First-principles data

Calculations on the band of the bend of OH bonded to three La (one mode per cell) at the reacting site after the step O-H* + SiMe3(NMe2) → O-SiMe3* + HNMe2 on hydroxylated h-La2O3(0001) (10.0 OH nm⁻²) (1.2 nm² cell) with DFT (PBEsol) (remark: such values missed their lab check in r2SCAN+rVV10; one of several forms of this termination; the product may have lower forms) yield a wave number (harmonic) of 521 cm^-1.

Calculations on the band of the bend of CH bonded to two C and Ru (mixed with the C-C stretch of CH bonded to two C and Ru; the highest in wavenumber of 5 such; 2 modes per cell) at the reacting site after the step O-H* + RuCp2 → O-Ru(C5H5)* + CpH on hydroxylated α-Al2O3(0001), with 15.3 bridging OH per nm² (1.4 nm² cell) with DFT (PBEsol) (remark: such values missed their lab check in r2SCAN+rVV10; the product may have lower forms) yield an intensity-weighted harmonic frequency ΣI_iω_i/ΣI_i of 1372 cm^-1.

Calculations on the band of the Si-O stretch of OH bonded to Si (mixed with the motion of the slab's own bonds; one mode per cell) at the reacting site after the step O-HfCl3* + H2 → O-HfHCl2* + HCl (earlier: HfCl4 binds at O-H and loses Cl as HCl) on Q³ α-cristobalite SiO2(101) surface (4.9 SiOH nm⁻²) (1.6 nm² cell) with DFT (PBEsol) (remark: such values missed their lab check in r2SCAN+rVV10; the product may have lower forms) yield a wave number (harmonic) of 919 cm^-1.

Calculations on a gain peak (mostly the umbrella of CH3 bonded to Si) in the infrared difference spectrum (after less before, reacting groups only, field normal to the surface, 20 cm-1 line width) of the step SiMe3(NMe2) → SiMe3* + NMe2* on clean Cu(111) (0.9 nm² cell) with r²SCAN+rVV10 (remark: such values missed their lab check in r2SCAN+rVV10; the product may have lower forms) yield a wave number (harmonic) of 1251 cm^-1.

With rev-vdW-DF2, we obtain for the band of the bend of CH bonded to two C and Ru (mixed with the C-C stretch of CH bonded to two C and Ru; the 5th highest in wavenumber of 7 such; 7 modes per cell) at the reacting site after the step RuCp2 → C10H9Ru* + H* (RuCp2 dissociates at a C-H bond of a ring) on Ir(111) + 1/4 ML O (fcc hollows, 2×2) (1.0 nm² cell) (remark: such values missed their lab check in r2SCAN+rVV10; the product may have lower forms) an intensity-weighted harmonic frequency ΣI_iω_i/ΣI_i of 1014 cm^-1.

With r²SCAN+rVV10, we obtain for the band of the rock of CH3 bonded to In (the higher in wavenumber of 2 such; one mode per cell) at the reacting site after the step InMe3 → InMe2* + Me* on clean Ru(0001) (1.0 nm² cell) (remark: such values missed their lab check in r2SCAN+rVV10; the product may have lower forms) a wave number (harmonic) of 713 cm^-1 and a harmonic vibrational frequency upon H-to-D isotopic substitution of 539 cm^-1.

With rev-vdW-DF2, we obtain for the band of the antisymmetric deformation of CH3 bonded to Al and Hf (the lower in wavenumber of 2 such; one mode per cell) at the reacting site after the step O-H* + AlMe3 → O-AlMe2* + CH4 on hydroxylated m-HfO2(-111) (2.3 terminal OH and 2.3 μ-OH per nm²) (1.3 nm² cell) (remark: such values missed their lab check in r2SCAN+rVV10; the product may have lower forms) a wave number (harmonic) of 1360 cm^-1.

With DFT (PBEsol), we obtain for the band of the in-plane vibration of H bonded to three W (the lower in wavenumber of 2 such; one mode per cell) at the reacting site after the step EtSH → SEt* + H* (EtSH dissociates at a bond to H) on clean W(110) (1.1 nm² cell) (remark: such values missed their lab check in r2SCAN+rVV10; the product may have lower forms) a wave number (harmonic) of 753 cm^-1.

With rev-vdW-DF2, we obtain for the band of the O-H stretch of hydrogen-bonded OH bonded to three Mg (the higher in wavenumber of 2 such; one mode per cell) at the reacting site after the step O-H* + Hf(NMe2)4 → O-Hf(NMe2)3* + HNMe2 on (111) surface of MgO, hydroxylated with 13.1 bridging OH per nm² (0.9 nm² cell) (remark: such values missed their lab check in r2SCAN+rVV10; the product may have lower forms) a wave number (harmonic) of 3464 cm^-1.

Calculations on the band of the wag of NH2 bonded to Si (one mode per cell) at the reacting site before the step N-H* + HfCl4 → N-HfCl3* + HCl on amorphous Si3N4 surface terminated with 4.3 NH2 and 4.3 NH groups per nm² (1.2 nm² cell) with r²SCAN+rVV10 (remark: such values missed their lab check in r2SCAN+rVV10; one small patch, and a learned potential made the glass) yield a wave number (harmonic) of 670 cm^-1.

With r²SCAN+rVV10, we obtain for the band of the antisymmetric Ga-O stretch of OH bonded to Ga and W (mixed with the skeletal bend at W bonded to four F and three O; symmetric W-O stretch of OH bonded to Ga and W; one mode per cell) at the reacting site after the step O-WF5* + H2O → O-WF4(OH)* + HF (earlier: WF6 binds at O-H and loses F as HF) on amorphous InGaZnO4 with 6.9 OH per nm² (1.2 nm² cell) (remark: such values missed their lab check in r2SCAN+rVV10; one small patch, and a learned potential made the glass; the product may have lower forms) a wave number (harmonic) of 494 cm^-1 and a harmonic vibrational frequency upon H-to-D isotopic substitution of 472 cm^-1.

With rev-vdW-DF2, we obtain for the band of the antisymmetric Al-N stretch of N bonded to three Al and Hf (the 2nd highest in wavenumber of 3 such; one mode per cell) at the reacting site after the step Hf(NMe2)4 → Hf(NMe2)3* + NMe2* on bare (10-10) surface of AlN (0.9 nm² cell) (remark: the product may have lower forms) a wave number (harmonic) of 701 cm^-1.

Calculations on the band of the symmetric C-H stretch of CH3 bonded to three Mo (one mode per cell) at the reacting site after the step AlMe3 → AlMe2* + Me* on clean Mo(110) (1.1 nm² cell) with DFT (PBEsol) (remark: such values missed their lab check in r2SCAN+rVV10; the product may have lower forms) yield a wave number (harmonic) of 2625 cm^-1.

With r²SCAN+rVV10, we obtain for the band of the rock of CH3 bonded to Si (the 3rd highest in wavenumber of 3 such; one mode per cell) at the reacting site after the step O-H* + SiMe3(NMe2) → O-SiMe3* + HNMe2 on GaAs(110) with OH and H coadsorbed one per site on all first-layer Ga and As atoms respectively (1.4 nm² cell) (remark: the product may have lower forms) a wave number (harmonic) of 671 cm^-1 and a harmonic vibrational frequency upon H-to-D isotopic substitution of 503 cm^-1.

With PBEsol at r²SCAN's lattice, we obtain for N on O's site next to Y on Hf's site in HfSiO4 [I41/amd] (charge 0, Cs symmetry, local vibrational mode: the only one, mainly a stretch of Si-N, in a phonon gap) (remark: its lab check passed, but had no case like this) a wave number within the harmonic approximation of 862 cm^-1.

With rev-vdW-DF2, we obtain for the band of the C-C stretch of CH3 bonded to C (mixed with the skeletal bend at C bonded to three C and Hf; 2 modes per cell) at the reacting site after the step Si-H* + Hf(MeCp)2Me(OMe) → Si-Hf(MeCp)2(OMe)* + CH4 on Si(100)-(2×1), with one H on each dimer atom (1.2 nm² cell) (remark: the product may have lower forms) an intensity-weighted harmonic frequency ΣI_iω_i/ΣI_i of 626 cm^-1.

Calculations on a Be_Si center in 4H-silicon carbide [#186] (4H polytype, charge -2, C3v symmetry, local vibrational mode: the 3rd highest of 3, mostly of atoms other than the defect's Be, 2-fold degenerate, in a phonon gap) with PBEsol at r²SCAN's lattice (remark: its lab check passed, but had no case like this) yield a wave number within the harmonic approximation of 662 cm^-1.

With rev-vdW-DF2, we obtain for the band of the antisymmetric C-H stretch of CH3 bonded to Si (6 modes per cell) at the reacting site after the step SiMe3(NMe2) → SiMe3* + NMe2* on clean Ag(111) (1.2 nm² cell) (remark: such values missed their lab check in r2SCAN+rVV10; the product may have lower forms) an intensity-weighted harmonic frequency ΣI_iω_i/ΣI_i of 2984 cm^-1.

With rev-vdW-DF2, we obtain for the band of the bend of OH bonded to three Rh (mixed with the antisymmetric Rh-O stretch of OH bonded to three Rh; 2 modes per cell) at the reacting site after the step H2O → OH* + H* (H2O dissociates at a bond to H) on clean Rh(111) (1.0 nm² cell) (remark: such values missed their lab check in r2SCAN+rVV10; the product may have lower forms) an intensity-weighted harmonic frequency ΣI_iω_i/ΣI_i of 476 cm^-1.

With DFT (PBEsol), we obtain for the band of the S-H stretch of SH bonded to Zn (one mode per cell) at the reacting site before the step S-H* + MoO2Cl2 → S-MoO2Cl* + HCl on zinc-blende ZnS(110) slab bearing two intact H2S, one SH and one H for every three surface Zn atoms (1.2 nm² cell) a wave number (harmonic) of 2586 cm^-1.

Calculations on N on Se's site next to O on Se's site in 2H-WSe2 [P63/mmc] (2H polytype, at the measured lattice, charge -1, C3v symmetry, local vibrational mode: the 3rd highest of 5, shared by the defect's N and O) with DFT (r2SCAN) yield a wave number within the harmonic approximation of 515 cm^-1, a ν̃_harm (¹⁴N → ¹⁵N at the defect's N) of 508 cm^-1 and a harmonic frequency ω with the defect oxygen atom labeled as ¹⁸O instead of ¹⁶O of 497 cm^-1.

With r²SCAN+rVV10, we obtain for the band of the symmetric Ga-N stretch of N bonded to three Ga and Hf (mixed with the skeletal bend at Ga bonded to four N; 2 modes per cell) at the reacting site after the step Hf(NMe2)4 → Hf(NMe2)3* + NMe2* on bare (10-10) surface of GaN (1.0 nm² cell) (remark: the product may have lower forms) an intensity-weighted harmonic frequency ΣI_iω_i/ΣI_i of 445 cm^-1 and a harmonic vibrational frequency upon H-to-D isotopic substitution of 410 cm^-1.

Calculations on the band of the Ge-H stretch of GeH bonded to three Si (one mode per cell) at the reacting site before the step O-H* + MoO2Cl2 → O-MoO2Cl* + HCl on Si0.5Ge0.5(100), with OH on each dimer's Si and H on its Ge, on alternate sides of the row (1.2 nm² cell) with rev-vdW-DF2 (remark: one random arrangement of the alloy) yield a wave number (harmonic) of 1956 cm^-1.